- Pb2Y2O7 (space group Fd-3m): the study of doping limits (r²SCAN, against HSE06's band edges) n-type pinning energy below the CBM 0.28 eV, p-type dopability limit above the valence band edge 0.92 eV
- Sr₃TeO₄I₂ (space group Amm2, No. 38): the study of doping limits (r²SCAN, against HSE06's band edges) n-type pinning energy below the CBM 1.06 eV, p-type dopability limit above the valence band edge 0.99 eV
- GaAg₂BO₄ (space group I-4, No. 82): the study of doping limits (r²SCAN, against HSE06's band edges) n-type pinning energy below the CBM 0.56 eV, p-type dopability limit above the valence band edge 0.04 eV
- Cu2CdGeTeS3 (space group Cm): the study of doping limits (r²SCAN+rVV10, against HSE06's band edges) n-type pinning energy below the CBM 0.47 eV, p-type dopability limit above the valence band edge 0.10 eV
- Cu2ZnSiTe2S2 (space group Fmm2): the study of doping limits (r²SCAN+rVV10, against HSE06's band edges) n-type pinning energy below the CBM 0.85 eV, p-type dopability limit above the valence band edge -0.39 eV, doping limit (lesser of n-type and p-type) -0.39 eV
- orthorhombic antimony(III) selenide: the study of doping limits (r²SCAN+rVV10, against HSE06's band edges) n-type pinning energy below the CBM 0.33 eV, p-type dopability limit above the valence band edge 0.09 eV, larger of the n-type and p-type doping limits 0.33 eV
- AlGa₃N₄ (space group Pm, No. 6): the study of doping limits (r²SCAN, against HSE06's band edges) n-type pinning energy below the CBM -0.84 eV, p-type dopability limit above the valence band edge 0.29 eV, doping limit (lesser of n-type and p-type) -0.84 eV
- Mg₂Si₅N₈ (space group Cc, No. 9): the study of doping limits (r²SCAN, against HSE06's band edges) n-type pinning energy below the CBM 1.00 eV
- Pb5ZrTi4O15 (space group Cmm2): the study of doping limits (r²SCAN, against HSE06's band edges) n-type pinning energy below the CBM 0.83 eV, p-type dopability limit above the valence band edge 0.50 eV
- LaCN₂F (space group Cmcm, No. 63): the study of doping limits (r²SCAN, against HSE06's band edges) n-type pinning energy below the CBM 0.31 eV, p-type dopability limit above the valence band edge 2.01 eV
- PbAs₂O₆ (space group P-31m, No. 162): the study of doping limits (r²SCAN, against HSE06's band edges) n-type pinning energy below the CBM 1.03 eV, p-type dopability limit above the valence band edge 0.54 eV
- AgAlSnSe4 (space group I-4): the study of doping limits (r²SCAN+rVV10, against HSE06's band edges) n-type pinning energy below the CBM 0.705 eV, p-type dopability limit above the valence band edge 0.56 eV
- Bi2Se2S (space group Pnma): the study of doping limits (r²SCAN+rVV10, against HSE06's band edges) n-type pinning energy below the CBM -0.01 eV, p-type dopability limit above the valence band edge 0.24 eV
- ε-vanadium oxyphosphate (space group Cc, No. 9): the study of doping limits (r²SCAN, against HSE06's band edges) n-type pinning energy below the CBM -1.05 eV, p-type dopability limit above the valence band edge 1.84 eV
- InSc₃S₆ (space group R3, No. 146): the study of doping limits (r²SCAN, against HSE06's band edges) n-type pinning energy below the CBM 0.10 eV, p-type dopability limit above the valence band edge 0.70 eV, doping limit (lesser of n-type and p-type) 0.10 eV
- antifluorite potassium monoxide: the study of doping limits (r²SCAN, against HSE06's band edges) n-type pinning energy below the CBM 0.43 eV